Simulation summary

r2SCAN+rVV10 gives a Cl atom (bonded to Ta, and to Hf of the surface; Cl-Ta 2.53 Å, Cl-surface Hf 2.89 Å) of intact adsorbed TaCl5 on (-111)-oriented monoclinic HfO2 after surface hydroxylation (2.3 × 10¹⁴ terminal and 2.3 × 10¹⁴ bridging OH groups/cm²) (adsorbate coverage of 0.76 per nm²) (remark: a bond of the surface opens) a vertical offset Δz from the highest non-H atom of the pre-adsorption surface of 0.7 Å.
r2SCAN+rVV10 gives an N atom (in C4H12N2Si; bonded to 2 C and Si; N-C 1.38 to 1.46 Å, N-Si 1.74 Å) of the adsorbed product of the step O-SiH(NMe2)2* + H → O-SiH(NMe2)(NMeCH2)* + H2 (earlier: SiH(NMe2)3 binds at O-H and loses NMe2 as HNMe2) on (101) face of alpha-cristobalite SiO2 carrying 4.9 hydroxyls per square nanometre as single silanols (adsorbate coverage of 0.61 per nm²) (remark: the product may have lower forms) a vertical offset Δz from the highest non-H atom of the pre-adsorption surface of 2.3 Å.